formula & case & method & remark & result \\
\hline
amorphous SiO2 with 4.1 OH per nm² & reaction O-H* + SiH3Cl → O-SiH3* + HCl, 1.45 nm² cell, gas at 10 Pa & transition-state theory on HSE06-D3(BJ)//r2SCAN+rVV10 & not checked against measurements; one patch of a glass that a learned potential made; the reference surface relaxed to a lower form; the slab has a lower form & E_a,des of the gaseous product at 250 °C (Arrhenius) 0.34 eV; log10 of the rate coefficient for desorption of the gaseous product in s⁻¹ at 250 °C 11.9 \\
OH-terminated amorphous HfO2 (6.7 OH nm⁻²) & reaction OH* + Hacac → acac* + H2O (Hacac = acetylacetone (enol)), 1.19 nm² periodic slab, gas held at 10 Pa & transition-state theory on rev-vdW-DF2//r2SCAN+rVV10 & not checked against measurements; one patch of a glass that a learned potential made & E_a,des of the gaseous product at 250 °C (Arrhenius) 0.50 eV; log10 of the rate coefficient for desorption of the gaseous product in s⁻¹ at 250 °C 11.5 \\
a-Si3N4 surface bearing 4.3 NH2 groups and 4.3 NH groups per nm² & reaction N-H* + WOCl4 → N-WOCl3* + HCl, 1.16 nm² periodic slab, gas held at 10 Pa & transition-state theory on r2SCAN+rVV10 & not checked against measurements; its edge-sharing tetrahedra may be unusually reactive; one patch of a glass that a learned potential made; the slab has a lower form & E_a,des of the gaseous product at 250 °C (Arrhenius) 0.23 eV; log10 of the pre-exponential of the product desorption step in s⁻¹ at 250 °C 14.5; log10 of the rate coefficient for desorption of the gaseous product in s⁻¹ at 250 °C 12.3 \\
OH-terminated amorphous TiO2 (4.1 OH nm⁻²) & reaction [C4H10O3P]H* + Hf(NMe2)4 → [C4H10O3P]Hf(NMe2)3* + HNMe2 (Hf(NMe2)4 = tetrakis(dimethylamido)hafnium) at a full inhibitor layer of butylphosphonic acid (bound by BuPO3H2 + OH* → PC4H10O3* + H2O; 3.4 per nm²), less one molecule per cell,, 1.46 nm² periodic slab, gas held at 10 Pa & transition-state theory on HSE06-D3(BJ)//r2SCAN+rVV10 & not checked against measurements; an upper limit; one patch of a glass that a learned potential made; the reference layer relaxed to a lower form; with estimated vibrations & E_a,des of the gaseous product at 250 °C (Arrhenius) 0.48 eV; log10 of the rate coefficient for desorption of the gaseous product in s⁻¹ at 250 °C 13.0; log10 of the reactive sticking coefficient at 250 °C 0.0 \\
amorphous WO3 with 4.1 OH per nm² (a model of tungsten's native oxide) & reaction O-H* + Hf(MeCp)2Me(OMe) → O-Hf(MeCp)2Me* + MeOH (Hf(MeCp)2Me(OMe) = methoxo(methyl)bis(methylcyclopentadienyl)hafnium), 1.46 nm² cell, gas at 10 Pa & transition-state theory on ωB97M-V//r2SCAN+rVV10 & not checked against measurements; an upper limit; one patch of a glass that a learned potential made & E_a,des of the gaseous product at 250 °C (Arrhenius) 0.50 eV; log10 of the rate coefficient for desorption of the gaseous product in s⁻¹ at 250 °C 12.5 \\
hydroxylated m-ZrO2(-111) surface (4.5 bridging OH/nm²) & reaction O-H* + MoCl5 → O-MoCl4* + HCl, 1.33 nm² periodic slab, gas held at 10 Pa & transition-state theory on optB88-vdW//r2SCAN+rVV10 & not checked against measurements; with estimated vibrations & E_a,des of the gaseous product at 250 °C (Arrhenius) 0.50 eV; log10 of the rate coefficient for desorption of the gaseous product in s⁻¹ at 250 °C 10.9 \\
OH-terminated amorphous Ta2O5 (4.7 OH nm⁻²) & reaction O-H* + Mo(NMe2)4 → O-Mo(NMe2)3* + HNMe2 (with further changes of bonds; Mo(NMe2)4 = tetrakis(dimethylamido)molybdenum), 1.27 nm² periodic slab, gas held at 10 Pa & transition-state theory on optB88-vdW//r2SCAN+rVV10 & not checked against measurements; one patch of a glass that a learned potential made; other bonds change too; the path was followed in a higher electronic state; the slab has a lower form; with estimated vibrations & E_a,des of the gaseous product at 250 °C (Arrhenius) 0.81 eV; log10 of the rate coefficient for desorption of the gaseous product in s⁻¹ at 250 °C 6.1 \\
AlN(0001) with 3/4 ML NH2 and 1/4 ML NH3 on the top-layer Al atoms & reaction N-H* + MoO2Cl2 → N-MoO2Cl* + HCl, 1.00 nm² periodic slab, gas held at 10 Pa & transition-state theory on rev-vdW-DF2//r2SCAN+rVV10 & not checked against measurements; other bonds change too; the adsorbed by-product has given its proton to another atom; the polar slab has an unscreened field & E_a,des of the gaseous product at 250 °C (Arrhenius) 0.71 eV; log10 of the rate coefficient for desorption of the gaseous product in s⁻¹ at 250 °C 9.8 \\
OH-terminated amorphous Al2O3 (7.2 OH nm⁻²) & reaction O-H* + WOCl4 → O-WOCl3* + HCl, 1.11 nm² periodic slab, gas held at 10 Pa & transition-state theory on optB88-vdW//r2SCAN+rVV10 & not checked against measurements; one patch of a glass that a learned potential made; other bonds change too; the slab has a lower form & E_a,des of the gaseous product at 250 °C (Arrhenius) 0.43 eV; log10 of the rate coefficient for desorption of the gaseous product in s⁻¹ at 250 °C 10.1 \\
Cu2O(100) with 5.6 bridging OH per nm² (a model of copper's native oxide) & reaction C5H7O2* + H2O → Hacac + OH* at a full inhibitor layer of acetylacetone (enol) (bound by Hacac + OH* → C5H7O2* + H2O; 2.8 per nm²), 1.43 nm² cell, gas at 10 Pa & transition-state theory on HSE06-D3(BJ)//r2SCAN+rVV10 & r2SCAN+rVV10 missed its lab check on layers' densities and losses & E_a,des of the gaseous product at 250 °C (Arrhenius) 0.63 eV; log10 of the rate coefficient for desorption of the gaseous product in s⁻¹ at 250 °C 11.2 \\
TiN(111) with NH adsorbed at full coverage in the would-be N positions of the next layer & reaction N-H* + HfCl4 → N-HfCl3* + HCl, 0.93 nm² periodic slab, gas held at 10 Pa & transition-state theory on rev-vdW-DF2//r2SCAN+rVV10 & not checked against measurements & E_a,des of the gaseous product at 250 °C (Arrhenius) 0.32 eV; log10 of the rate coefficient for desorption of the gaseous product in s⁻¹ at 250 °C 11.2 \\